Calculated properties

We ran r²SCAN+rVV10 on TlTmS2 (R-3m) and found that its vibrational free energy (50 K) is 26 meV/atom, its vibrational free energy (100 K) is 20 meV/atom, its vibrational free energy (200 K) is -6 meV/atom, its vibrational free energy (298 K) is -42 meV/atom, its vibrational free energy (600 K) is -196 meV/atom and its vibrational free energy (1000 K) is -460 meV/atom.
When CaWO4 (Cmc21) is calculated with r²SCAN (remark: has imaginary modes), the most imaginary phonon frequency is -151 cm-1, the highest phonon frequency is 975 cm-1 and the highest longitudinal phonon frequency at gamma is 906 cm-1.